Calculated properties

According to DD-RSH-CAM, Bi on Si's site in GeSi3 (P-4m2) (an ordered alloy, on the 2g site with 2 Si + 2 Ge neighbours at a mean 2.38 Å) has a distance between Bi and its nearest neighbor Si in the +1 charge state of 2.62 angstrom, a Δr(Bi) from the lattice site, q = +1 of 0.00 angstrom, a distance between Bi and its nearest neighbor Si in the 0 charge state of 2.64 angstrom and a Δr(Bi) from the lattice site, q = 0 of 0.03 angstrom.